Calculated properties

Formula; Space group; System; Theory; Result
Hf4Ni4Bi3Sb; Fmm2; -; rVV10; volume 22.4 Å³ per atom
rhombohedral Na2Li2SrP2; R-3m; (11-20) surface plane, thickness t = 8.8 Å; r2SCAN+D3(BJ)-ATM; electron affinity 2.25 eV
rhombohedral Hf2WCr3; R-3m; V_Cr⁰, 24-atom cell, chemical potentials of the pure elements; DFT-PBEsol; defect formation energy 3.64 eV
orthorhombic ZrCoGe; Pnma; (001) surface plane, thickness t = 10.7 Å; HSEsol; density of states within about 0.2 eV of the Fermi level 0.563 states/eV per atom